a (1 1 0)-oriented Al$_3$Co$_2$Ru surface (P4/mmm, tetragonal) (4.1 Å slab) was studied in r²SCAN (remark: doubtful), where its largest local spin magnetic moment μ$_{spin}$ equals 1.515 μB.
Co$_2$Ni$_2$Sn$_6$Y (Fmm2, orthorhombic) was studied in MACE-MPA-0 (machine-learned potential), where its isotropic shear modulus μ (Hill approximation) equals 40.22 GPa, its Young's modulus (Voigt–Reuss–Hill average) equals 105.3 GPa, its highest phonon frequency at q = 0 for the cell used in the calculation equals 231.8 cm^-1, its enthalpy of mixing ΔH$_{mix}$ from the I-42m end members YCo$_4$Sn$_6$ and YNi$_4$Sn$_6$ equals -6.923 meV atom⁻¹, its polycrystalline Poisson's ratio ν (Hill average) equals 0.309 and its polycrystalline longitudinal sound velocity equals 4.236 km s⁻¹.
A neutral O vacancy (2-fold site) in Sr3Ta2O8 (R-3m) (52-atom cell) was studied in r²SCAN+rVV10, where its computed maximum gap around the Fermi energy equals 2.456 eV and its computed electronic gap between occupied and empty levels equals 2.454 eV.
Within r²SCAN, the point defect Re$_{Mo}$ (site 1 of 2) in Mo$_3$TaW$_4$ (Pmmm, orthorhombic) (on 1 of 12 sublattice sites) is found to have a lattice parameter a of 3.171 Å, a lattice parameter b of 4.490 Å, a c-axis lattice parameter of 8.987 Å, a mean dopant–neighbour distance over the 8 closest atoms of 2.728 Å and a relative variation of the volume per atom of -0.151 %.
Within r²SCAN, Ag substituting for Mg in MgCu2 (P63/mmc) (1 in 12) is found to have a DOS within ~0.4 eV of E$_F$ of 0.357 states/eV per atom.
Within GGA-PBEsol, the (11-20) surface of Mn4NiAuN2 (P-6m2) (5.6 Å film) is found to have a work function of 4.4 eV.
a (1 1 0)-oriented HNSr surface (I4mm, tetragonal) (15.9 Å slab) was studied in GGA-PBEsol, where its CBM depth below vacuum equals 1.3 eV.
AgGaLa$_6$ (I4/mmm, tetragonal) was studied in HSEsol, where its DOS within ~0.2 eV of E$_F$ equals 0.972 states/eV per atom.
Within r²SCAN, a (0 1 0)-oriented AlIn$_3$N$_3$P surface (Cm, monoclinic) (10.7 Å slab) is found to have a surface formation energy of 1.2 J/m2.
Within MACE-MPA-0 (machine-learned potential), the point defect Ir$_{Os}$ in Cl$_6$HOs (C2/m, monoclinic) (on 1 of 4 sublattice sites) (remark: doubtful: it includes the strain energy of another functional's geometry) is found to have a substitution energy of 0.4 eV.
Within GGA-PBEsol, Mg$_7$Sn (I4/mmm, tetragonal) (remark: without LO-TO splitting) is found to have an ω$_{max}$(Γ) of 240 cm^-1.
Bi$_2$Mg$_6$N (Fm-3m, cubic) was studied in GGA-PBEsol, where its atomic volume equals 20 A^3/atom.
The (11-20) surface of ScRu2CoGa4 (R-3m) (4.2 Å film) was studied in r²SCAN, where its work function equals 4.0 eV.
ordered ZrSi$_{0.5}$Ge$_{0.5}$O$_4$ (I-4m2, tetragonal) was studied in r²SCAN, where its isotropic shear modulus μ (Hill approximation) equals 97.98 GPa, its Young's modulus (Voigt–Reuss–Hill average) equals 255.8 GPa, its elastic modulus C$_{11}$ equals 393.3 GPa, its elastic modulus C$_{12}$ equals 76.82 GPa, its elastic modulus C$_{13}$ equals 149.6 GPa and its elastic modulus C$_{33}$ equals 456.7 GPa.
Within r²SCAN, Ga4P2SbAs (Pm) is found to have a heat of formation of -0.4 eV atom⁻¹.
CrGe$_2$LiO$_6$ (C2/c, monoclinic) was studied in r²SCAN, where its total magnetic moment per atom equals 0.3 μ_B/atom.